Computed values

When a substitutional Ge impurity at the Zn site in ZnTe (electrically neutral, 1x10^20 defects/cc) is calculated with HSE06 (partly with r2SCAN force constants) + T-matrix and Boltzmann transport (remark: the same calculation in r2SCAN missed its lab check; from a small supercell, whose images affect the defect strongly), the κph at 300 K for a 20 nm phonon-boundary scattering length is 2.28 W/(m K), the κph at 300 K for a 100 nm phonon-boundary scattering length is 3.98 W/(m K) and the κph at 300 K for a 1000 nm phonon-boundary scattering length is 5.87 W/(m K). When a substitutional Mn impurity in Si (q = +1, S = 2/2, without phonon–carrier scattering, n_def = 1×10²⁰ cm⁻³) is calculated with HSE06 (partly with r2SCAN force constants) + T-matrix and Boltzmann transport (remark: the same calculation in r2SCAN missed its lab check on dopants that give free carriers; leaves out scattering by the defect's spin or reorientation; from a small supercell, whose images affect the defect strongly), the κph at 300 K for a 20 nm phonon-boundary scattering length is 12.8 W/(m K), the κph at 300 K for a 100 nm phonon-boundary scattering length is 23.4 W/(m K) and the κph at 300 K for a 1000 nm phonon-boundary scattering length is 36.0 W/(m K). We ran HSE06 (partly with r2SCAN force constants) + T-matrix and Boltzmann transport on a substitutional Cr impurity at the Hf site in monoclinic HfO2 (space group P21/c, no. 14) (charge state -1, 3 unpaired electrons, free-carrier scattering neglected, defect concentration 1 × 10²⁰ cm⁻³, directionally averaged) (remark: the same calculation in r2SCAN missed its lab check on dopants that give free carriers; the defect's scattering is probably a little low; leaves out scattering by the defect's spin or reorientation; the host's anharmonic force constants fit less well than usual) and found that its lattice thermal conductivity κL at 300 K including only the force-constant perturbation of the defect is 11.9 W/(m K). When the Al interstitial in InAs (net charge +3 per defect, number density 1 x 10^20/cm^3, scattering by free charge carriers excluded) is calculated with PBEsol (partly with r2SCAN force constants) + T-matrix and Boltzmann transport (remark: the same calculation in r2SCAN missed its lab check on dopants that give free carriers; the defect's scattering is probably a little low; the host's gap nearly or wholly closes in this functional), the κph at 300 K for a 20 nm phonon-boundary scattering length is 2.16 W/(m K), the κph at 300 K for a 100 nm phonon-boundary scattering length is 3.86 W/(m K) and the κph at 300 K for a 1000 nm phonon-boundary scattering length is 7.18 W/(m K). We ran r2SCAN + T-matrix and Boltzmann transport on a substitutional Ir impurity in cubic diamond (C) (net charge -1 per defect, number density 1 x 10^20/cm^3, scattering by free charge carriers excluded) (remark: this method missed its lab check on dopants that give free carriers) and found that its κ_lat at 300 K with the defects modeled as pure mass disorder is 492 W/(m K) and its lattice thermal conductivity κL at 300 K including only the force-constant perturbation of the defect is 508 W/(m K). We ran PBEsol (partly with r2SCAN force constants) + T-matrix and Boltzmann transport on the P interstitial in bixbyite In2O3 (net charge +5 per defect, number density 1 x 10^20/cm^3, scattering by free charge carriers excluded) (remark: the same calculation in r2SCAN missed its lab check on dopants that give free carriers; the defect's scattering is probably a little low; rough, as an atom is too loosely held to be harmonic) and found that its LTC at 300 K with the defect modelled as massless and altering only the interatomic force constants is 4.30 W/(m K). We ran r2SCAN + T-matrix and Boltzmann transport on a substitutional Cu impurity at the Ga site in alpha-Ga2O3 (neutral defect with 2 unpaired electrons, concentration 1 × 10²⁰ cm⁻³, directionally averaged) (remark: this method missed its lab check; leaves out scattering by the defect's spin or reorientation) and found that its κ_lat at 300 K with the defects modeled as pure mass disorder is 16.3 W/(m K) and its lattice thermal conductivity κL at 300 K including only the force-constant perturbation of the defect is 16.2 W/(m K). When Mn on Zn's site in ZnInGaO4 (space group R3m) (ordered model, charge +3, 2 unpaired electrons, no free-carrier scattering, 1e20 defects/cm³) is calculated with PBEsol (partly with r2SCAN force constants) + T-matrix and Boltzmann transport (remark: the same calculation in r2SCAN missed its lab check on dopants that give free carriers; the defect's scattering is probably a little low; leaves out scattering by the defect's spin or reorientation; the real, disordered material conducts heat much less well), the κL (⊥ c, 300 K) is 17.7 W/(m K) and the lattice thermal conductivity along the c axis at 300 K is 12.5 W/(m K). We ran PBEsol (partly with r2SCAN force constants) + T-matrix and Boltzmann transport on a substitutional K impurity at the Si site in 4H-SiC (space group P63mc, no. 186) (4H, site Si_k, q = +1, 2S = 2, n_def = 1 × 10²⁰ cm⁻³, no phonon-carrier scattering) (remark: the same calculation in r2SCAN missed its lab check on dopants that give free carriers; the defect's scattering is probably a little low; leaves out scattering by the defect's spin or reorientation; from a small supercell, whose images affect the defect strongly) and found that its κL (⊥ c, 300 K) is 122 W/(m K) and its lattice thermal conductivity along the c axis at 300 K is 118 W/(m K). We ran r2SCAN + T-matrix and Boltzmann transport on a substitutional Ti impurity at the Ga site in GaAs (q = -1, S = 2/2, without phonon–carrier scattering, n_def = 1×10²⁰ cm⁻³) (remark: this method missed its lab check on dopants that give free carriers; leaves out scattering by the defect's spin or reorientation) and found that its κ_lat at 300 K with the defects modeled as pure mass disorder is 40.6 W/(m K). We ran PBEsol (partly with r2SCAN force constants) + T-matrix and Boltzmann transport on a substitutional Cr impurity at the Al site in AlN (uncharged, 3 unpaired electrons per defect, mean over crystal directions) (remark: the same calculation in r2SCAN missed its lab check; leaves out scattering by the defect's spin or reorientation; from a small supercell, whose images affect the defect strongly; the force constants are rough; sensitive to a small gap between the defect's levels) and found that its lattice thermal conductivity at 300 K for a defect concentration of 1 × 10¹⁷ cm⁻³ is 311 W/(m K), its phononic thermal conductivity at 300 K with 1 × 10¹⁸ defects per cubic centimeter is 300 W/(m K), its κL at 300 K with 1 × 10¹⁹ defects/cm³ is 240 W/(m K), its 300 K lattice thermal conductivity at a defect density of 1E20 cm-3 is 119 W/(m K) and its phononic thermal conductivity at 300 K with 1 × 10²¹ defects per cubic centimetre is 35.3 W/(m K). We ran HSE06 (partly with r2SCAN force constants) + T-matrix and Boltzmann transport on interstitial Mg in rutile GeO2 (space group P42/mnm) (charge +2, no free-carrier scattering, 1e20 defects/cm³, averaged over directions) (remark: the same calculation in r2SCAN missed its lab check on dopants that give free carriers; the defect's scattering is probably a little low) and found that its LTC at 300 K with the defect modelled as massless and altering only the interatomic force constants is 33.6 W/(m K). We ran HSE06 (partly with r2SCAN force constants) + T-matrix and Boltzmann transport on the W interstitial in cubic BAs (electrically neutral, 1x10^20 defects/cc) (remark: the same calculation in r2SCAN missed its lab check; from a small supercell, whose images affect the defect strongly) and found that its κph at 300 K for a 20 nm phonon-boundary scattering length is 13.2 W/(m K), its κph at 300 K for a 100 nm phonon-boundary scattering length is 24.2 W/(m K) and its κph at 300 K for a 1000 nm phonon-boundary scattering length is 35.7 W/(m K). When the Fe interstitial in c-BN (defect charge -1, spin moment 1 μB, 1×10²⁰ defects per cm³, phonon-electron scattering not included) is calculated with HSE06 (partly with r2SCAN force constants) + T-matrix and Boltzmann transport (remark: the same calculation in r2SCAN missed its lab check on dopants that give free carriers; the defect's scattering is probably a little low; leaves out scattering by the defect's spin or reorientation; may not be converged in the phonon mesh; from a small supercell, whose images affect the defect strongly), the κph at 300 K for a 20 nm phonon-boundary scattering length is 48.2 W/(m K), the κph at 300 K for a 100 nm phonon-boundary scattering length is 96.4 W/(m K) and the κph at 300 K for a 1000 nm phonon-boundary scattering length is 146 W/(m K). We ran PBEsol (partly with r2SCAN force constants) + T-matrix and Boltzmann transport on As on Si's site in beta-Si3N4 (space group P63/m) (charge -3, As relaxed off the site, like an interstitial beside a vacancy, no free-carrier scattering, 1e20 defects/cm³, averaged over directions) (remark: the same calculation in r2SCAN missed its lab check on dopants that give free carriers; this method makes the pure crystal's conductivity far too high) and found that its κ_lat at 300 K with the defects modeled as pure mass disorder is 100 W/(m K). We ran PBEsol (partly with r2SCAN force constants) + T-matrix and Boltzmann transport on a substitutional As impurity at the Mg site in MgO (uncharged, spin magnetic moment 1 μB) (remark: the same calculation in r2SCAN missed its lab check; leaves out scattering by the defect's spin or reorientation) and found that its lattice thermal conductivity at 300 K for a defect concentration of 1 × 10¹⁷ cm⁻³ is 54.2 W/(m K), its phononic thermal conductivity at 300 K with 1 × 10¹⁸ defects per cubic centimeter is 53.8 W/(m K), its κL at 300 K with 1 × 10¹⁹ defects/cm³ is 50.6 W/(m K), its 300 K lattice thermal conductivity at a defect density of 1E20 cm-3 is 36.1 W/(m K) and its phononic thermal conductivity at 300 K with 1 × 10²¹ defects per cubic centimetre is 14.5 W/(m K). We ran r2SCAN + T-matrix and Boltzmann transport on a substitutional Se impurity at the O site in α-Al2O3 (1×10²⁰ cm⁻³ defects in the +4 charge state, Se displaced on relaxation into an interstitial–vacancy-like pair, without phonon–carrier scattering) (remark: this method missed its lab check on dopants that give free carriers; the defect's scattering is probably a little low) and found that its κL (⊥ c, 300 K) is 22.5 W/(m K) and its lattice thermal conductivity along the c axis at 300 K is 23.5 W/(m K). We ran HSE06 (partly with r2SCAN force constants) + T-matrix and Boltzmann transport on Cr on Al's site in zinc-blende AlAs (space group F-43m) (charge -1, 4 unpaired electrons, no free-carrier scattering, 1e20 defects/cm³) (remark: the same calculation in r2SCAN missed its lab check on dopants that give free carriers; leaves out scattering by the defect's spin or reorientation; from a small supercell, whose images affect the defect strongly; the force constants are rough) and found that its κ_lat at 300 K with the defects modeled as pure mass disorder is 80.1 W/(m K). We ran r2SCAN + T-matrix and Boltzmann transport on the Mg interstitial in GaSb (defects of charge +2, ignoring scattering from mobile carriers) (remark: this method missed its lab check on dopants that give free carriers; the defect's scattering is probably a little low) and found that its lattice thermal conductivity at 300 K for a defect concentration of 1 × 10¹⁷ cm⁻³ is 36.2 W/(m K), its phononic thermal conductivity at 300 K with 1 × 10¹⁸ defects per cubic centimeter is 36.1 W/(m K), its κL at 300 K with 1 × 10¹⁹ defects/cm³ is 35.1 W/(m K), its 300 K lattice thermal conductivity at a defect density of 1E20 cm-3 is 28.8 W/(m K) and its phononic thermal conductivity at 300 K with 1 × 10²¹ defects per cubic centimetre is 15.7 W/(m K). We ran HSE06 (partly with r2SCAN force constants) + T-matrix and Boltzmann transport on interstitial Ta in zinc-blende BP (space group F-43m) (charge +1, no free-carrier scattering) (remark: the same calculation in r2SCAN missed its lab check on dopants that give free carriers; from a small supercell, whose images affect the defect strongly) and found that its lattice thermal conductivity at 300 K for a defect concentration of 1 × 10¹⁷ cm⁻³ is 523 W/(m K), its phononic thermal conductivity at 300 K with 1 × 10¹⁸ defects per cubic centimeter is 447 W/(m K), its κL at 300 K with 1 × 10¹⁹ defects/cm³ is 248 W/(m K) and its 300 K lattice thermal conductivity at a defect density of 1E20 cm-3 is 78.0 W/(m K). We ran HSE06 (partly with r2SCAN force constants) + T-matrix and Boltzmann transport on La on Ga's site in wurtzite GaN (space group P63mc) (charge +1, 1 unpaired electron, no free-carrier scattering, averaged over directions) (remark: the same calculation in r2SCAN missed its lab check on dopants that give free carriers; the defect's scattering is probably a little low; leaves out scattering by the defect's spin or reorientation; rough, as its electronic state depends on the k-points) and found that its lattice thermal conductivity at 300 K for a defect concentration of 1 × 10¹⁷ cm⁻³ is 236 W/(m K), its phononic thermal conductivity at 300 K with 1 × 10¹⁸ defects per cubic centimeter is 222 W/(m K), its κL at 300 K with 1 × 10¹⁹ defects/cm³ is 168 W/(m K) and its 300 K lattice thermal conductivity at a defect density of 1E20 cm-3 is 74.2 W/(m K). When a substitutional As impurity at the Se site in ZnSe (net charge -1 per defect, number density 1 x 10^20/cm^3, scattering by free charge carriers excluded) is calculated with HSE06 (partly with r2SCAN force constants) + T-matrix and Boltzmann transport (remark: the same calculation in r2SCAN missed its lab check on dopants that give free carriers; the change in the bonds probably reaches beyond the atoms calculated), the κ_lat at 300 K with the defects modeled as pure mass disorder is 17.5 W/(m K). We ran r2SCAN + T-matrix and Boltzmann transport on a substitutional Ni impurity in Ge (electrically neutral, 1x10^20 defects/cc) (remark: this method missed its lab check; rough, as its electronic state depends on the k-points) and found that its κ_lat at 300 K with the defects modeled as pure mass disorder is 59.6 W/(m K) and its lattice thermal conductivity κL at 300 K including only the force-constant perturbation of the defect is 20.3 W/(m K). When a substitutional vanadium impurity at the In site in InN (charge state +2, free-carrier scattering neglected, defect concentration 1 × 10²⁰ cm⁻³, directionally averaged) is calculated with r2SCAN + T-matrix and Boltzmann transport (remark: this method missed its lab check on dopants that give free carriers; the defect's scattering is probably a little low; the change in the bonds probably reaches beyond the atoms calculated), the lattice thermal conductivity κL at 300 K including only the force-constant perturbation of the defect is 64.0 W/(m K).